Calculated properties

- amorphous Ni60B40: r2SCAN meta-GGA (remark: a learned potential made the glass; this method failed its lab check) κ_e + κ_ph at room temperature 5.23 W/mK, electronic contribution to the thermal conductivity at room temperature 4.34 W/mK, κ_L(300 K) 0.89 W/mK
- Zr-Nb metallic glass (21 at.% Nb, balance Zr): r2SCAN meta-GGA (remark: a learned potential made the glass; some cells are partly ordered; this method failed its lab check) κ_e + κ_ph at room temperature 6.04 W/mK, electronic contribution to the thermal conductivity at room temperature 5.42 W/mK, κ_L(300 K) 0.62 W/mK
- Ni-Zr-P metallic glass (27 at.% Zr and 25 at.% P, balance Ni): r2SCAN meta-GGA (remark: a learned potential made the glass; this method failed its lab check) κ_e + κ_ph at room temperature 3.70 W/mK, electronic contribution to the thermal conductivity at room temperature 3.09 W/mK, κ_L(300 K) 0.61 W/mK
- a-Mo₇N₃: r2SCAN meta-GGA (remark: a learned potential made the glass; some cells are partly ordered; this method failed its lab check) κ_e + κ_ph at room temperature 5.01 W/mK, electronic contribution to the thermal conductivity at room temperature 4.30 W/mK, κ_L(300 K) 0.71 W/mK
- amorphous Zr55Cu30Al10Ni5: r2SCAN meta-GGA (remark: a learned potential made the glass; this method failed its lab check) κ_e + κ_ph at room temperature 4.80 W/mK, electronic contribution to the thermal conductivity at room temperature 4.21 W/mK, κ_L(300 K) 0.58 W/mK
- Zr-Nb metallic glass (46 at.% Nb, balance Zr): r2SCAN meta-GGA (remark: a learned potential made the glass; some cells are partly ordered; this method failed its lab check) κ_e + κ_ph at room temperature 6.50 W/mK, electronic contribution to the thermal conductivity at room temperature 5.81 W/mK, κ_L(300 K) 0.69 W/mK
- Ti-Ta-Ni metallic glass (33 at.% Ta and 8 at.% Ni, balance Ti): r2SCAN meta-GGA (remark: a learned potential made the glass; some cells are partly ordered; this method failed its lab check) κ_e + κ_ph at room temperature 5.02 W/mK, electronic contribution to the thermal conductivity at room temperature 4.47 W/mK, κ_L(300 K) 0.55 W/mK
- amorphous Mo68Ta26Si6: r2SCAN meta-GGA (remark: a learned potential made the glass; some cells are partly ordered; this method failed its lab check) κ_e + κ_ph at room temperature 6.66 W/mK, electronic contribution to the thermal conductivity at room temperature 6.05 W/mK, κ_L(300 K) 0.62 W/mK